Computed values

Formula; Symmetry; Case; Functional; Result
Ge5Si; P3m1; +1.6% uniaxial strain along [0001], other dimensions held; HSE06; calculated minimum direct band gap 1.060 eV
NaLiAg2HfS4; P-42m; +2% biaxial strain in the (001) plane; rev-vdW-DF2; calculated minimum direct band gap 2.308 eV
BeS; #164; -1% (0001) biaxial strain; HSE06+D3; "calculated minimum direct band gap 5.933 eV; strain energy 2.266 meV atom⁻¹; mean in-plane normal stress in the tension-positive convention -2.288 GPa"
AlAsO4; #63; fixed AlPO4 cell; GW (G0W0 from HSE06); calculated minimum direct band gap 6.975 eV